DFT results

formula	symmetry	functional	result
AlGaS3	Cc	r²SCAN	electronic permittivity 4.95; ionic permittivity 3.60; refractive index 2.22; birefringence 0.061; reflectance below the gap 0.144; electronic polarisability 14.9 Å³ per formula unit
Ga2HgSe2	R-3m	r2SCAN and r2SCAN+rVV10	electronic permittivity 7.47; ionic permittivity 1.71; refractive index 2.73; birefringence 0.127; reflectance below the gap 0.216; electronic polarisability 21.5 Å³ per formula unit
CoLaO6Se	P312	r2SCAN+U	electronic permittivity 4.49; ionic permittivity 9.99; refractive index 2.12; birefringence 0.164; reflectance below the gap 0.129; electronic polarisability 13.9 Å³ per formula unit
GeSe2Zn	P3m1	r2SCAN and r2SCAN+rVV10	electronic permittivity 10.6; ionic permittivity 13.0; refractive index 3.26; birefringence 0.239; reflectance below the gap 0.281; electronic polarisability 16.8 Å³ per formula unit
MoO12Se3Y2	P-1	r²SCAN	electronic permittivity 4.02; ionic permittivity 6.79; refractive index 2.00; birefringence 0.165; reflectance below the gap 0.112; electronic polarisability 28.4 Å³ per formula unit
NiRh2F12	P-1	HSE	electronic permittivity 3.22; refractive index 1.79; birefringence 0.034; reflectance below the gap 0.081; electronic polarisability 18.4 Å³ per formula unit
tungsten dinitride	Fd-3m	r²SCAN	electronic permittivity 8.64; ionic permittivity 15.2; refractive index 2.94; birefringence 0.000; reflectance below the gap 0.242; electronic polarisability 13.2 Å³ per formula unit
InPd2SbZr2	I-42d	r²SCAN	electronic permittivity 19.7; ionic permittivity 4.14; refractive index 4.44; birefringence 0.013; reflectance below the gap 0.399; electronic polarisability 26.5 Å³ per formula unit
BaIn2O4	P21/c	HSE	electronic permittivity 4.10; refractive index 2.03; birefringence 0.019; reflectance below the gap 0.115; electronic polarisability 12.6 Å³ per formula unit
holmium oxysulfide	P-3m1	r²SCAN	electronic permittivity 4.75; ionic permittivity 8.15; refractive index 2.18; birefringence 0.010; reflectance below the gap 0.138; electronic polarisability 10.7 Å³ per formula unit
orthorhombic silicon(IV) selenide	-	HSE	electronic permittivity 4.70; refractive index 2.17; birefringence 0.442; reflectance below the gap 0.136; electronic polarisability 11.1 Å³ per formula unit
LiInF4	Pbcn	r²SCAN	electronic permittivity 2.28; ionic permittivity 5.59; refractive index 1.51; birefringence 0.006; reflectance below the gap 0.041; electronic polarisability 4.95 Å³ per formula unit